{"formula": "AlSc2N3", "sg": "P-3m1", "case": "(10-10) surface, 5.4 Å thick film", "xc": "PBE", "ionization potential [eV]": 4.9}
{"formula": "α-SnO", "sg": "P4/nmm", "case": "nanosheet, 5 monolayers", "xc": "PBE+D2", "ionization potential [eV]": 4.2, "measured": "SnO (P4/nmm): ionisation energy = 4.65 eV (film, p-type, measured in air, photoelectron spectroscopy in air)"}
{"formula": "Zn4SSe2Te", "sg": "P3m1", "case": "(11-20) surface, 8.2 Å thick film", "xc": "r2SCAN+rVV10", "ionization potential [eV]": 5.8}
{"formula": "V2PbO6", "sg": "C2/m", "case": "nanosheet, 1-layer slab", "xc": "rev-vdW-DF2", "ionization potential [eV]": 7.7}
{"formula": "Sn5S3Se7", "sg": "Cm", "case": "nanosheet, 1-layer slab", "xc": "PBE+D3(BJ)", "remark": "doubtful", "ionization potential [eV]": 6.0}
{"formula": "Ga2InP2As", "case": "(100) surface slab, around 8 Å in thickness, indices relative to the ordered structure's axes, outermost As exchanged for Sb", "xc": "PBE+D3", "ionization potential [eV]": 5.0}
{"formula": "Ga2SeS", "sg": "P3m1", "case": "nanosheet, 1-layer slab", "xc": "HSE06@PBE", "remark": "doubtful", "ionization potential [eV]": 6.7}
{"formula": "CdPbSe2", "sg": "R-3m", "case": "(11-20) surface, 8.3 Å thick film", "xc": "PBEsol", "ionization potential [eV]": 4.9}
{"formula": "In2GaP3", "sg": "Imm2", "case": "(100) surface, 4.0 Å film", "xc": "PBE+D3(BJ)", "ionization potential [eV]": 5.2}
{"formula": "MoS2", "case": "nanosheet", "xc": "rSCAN", "ionization potential [eV]": 6.2}
{"formula": "Al2SeS", "sg": "R3m", "case": "nanosheet, 4 monolayers", "xc": "PBEsol+D3", "remark": "doubtful", "ionization potential [eV]": 5.4}
{"formula": "BaSeS3", "sg": "P21/m", "case": "(001) surface, 13.6 Å thick film", "xc": "LAK", "ionization potential [eV]": 5.3}
{"formula": "BiSbS3", "sg": "R3m", "case": "nanosheet, 1-layer slab", "xc": "PBE+D3(BJ)", "remark": "doubtful", "ionization potential [eV]": 6.1}
{"formula": "Al2AsSb", "sg": "R3m", "case": "(11-20) surface, 10.5 Å thick film", "xc": "HSE06", "ionization potential [eV]": 5.4}
{"formula": "theta-Al2O3", "sg": "C2/m", "case": "(100) surface, 5.7 Å film", "xc": "PBEsol", "ionization potential [eV]": 7.0}
{"formula": "SnS", "sg": "Pnma", "case": "(010) surface, 4.0 Å thick film", "xc": "PBE", "ionization potential [eV]": 5.1, "measured": "SnS (Pnma): ionisation energy = 4.71 eV (single crystal, 300 K, XPS)"}
{"formula": "rock salt PbTe", "sg": "Fm-3m", "case": "(001) surface, 12.9 Å thick film", "xc": "WC", "remark": "doubtful: the k-points may have missed a band edge, or a crossing of bands", "ionization potential [eV]": 4.6, "measured": "PbTe (Fm-3m): ionisation energy = 5 eV (photoemission threshold)"}
{"formula": "HfSSe", "case": "nanosheet", "xc": "PBEsol", "ionization potential [eV]": 5.6}
{"formula": "LaCuO2", "case": "(11-20) film, about 8 Å thick, with In for the outermost La", "xc": "HSEsol", "ionization potential [eV]": 6.1}
{"formula": "ScLiS2", "sg": "P-6m2", "case": "(11-20) surface, 4.3 Å thick film", "xc": "r2SCAN", "ionization potential [eV]": 5.8}
{"formula": "SnSi3H", "case": "sheet, with Cl for the outermost H", "xc": "PBEsol", "ionization potential [eV]": 5.8}
{"formula": "BiSbOS2", "case": "nanosheet", "xc": "r2SCAN", "remark": "doubtful", "ionization potential [eV]": 5.0}
{"formula": "beta-TaNO", "sg": "P21/c", "case": "(010) surface, 5.1 Å thick film", "xc": "HSE06@PBE", "ionization potential [eV]": 4.1}
{"formula": "MoSSe", "sg": "Cm", "case": "nanosheet, 3 monolayers", "xc": "vdW-DF", "remark": "doubtful", "ionization potential [eV]": 5.3}
{"formula": "BaTa2O6", "sg": "Pbam", "case": "(100) surface, 12.2 Å film", "xc": "PBE", "ionization potential [eV]": 5.9}
{"formula": "Sb2STe2", "sg": "R3m", "case": "nanosheet, 1-layer slab", "xc": "LDA", "remark": "doubtful", "ionization potential [eV]": 6.0}
{"formula": "rock salt ZnO", "sg": "Fm-3m", "case": "(001) surface, 10.7 Å thick film", "xc": "PBE0@PBE", "ionization potential [eV]": 6.9, "measured": "ZnO (P63mc): ionisation energy = 7.82 eV (photothreshold)"}
{"formula": "HfSnO4", "sg": "P21/m", "case": "(010) surface, 3.4 Å film", "xc": "PBEsol", "ionization potential [eV]": 7.8}
{"formula": "CuPt-ordered GaInSb2", "case": "(11-20) surface, 11.4 Å thick film", "xc": "PBE", "ionization potential [eV]": 4.5}
{"formula": "Bi3SbTe6", "case": "neutral missing Te atom (site 5 of 6) in a sheet, 20-atom supercell", "xc": "optB88-vdW", "remark": "doubtful", "ionization potential [eV]": 5.0}
{"formula": "cubic SnRb2Br6", "case": "(111) surface, 19.1 Å thick film", "xc": "r2SCAN", "ionization potential [eV]": 6.7}
{"formula": "In2SeS", "sg": "P63mc", "case": "nanosheet, 1-layer slab", "xc": "HSE06@PBE", "remark": "doubtful", "ionization potential [eV]": 6.8}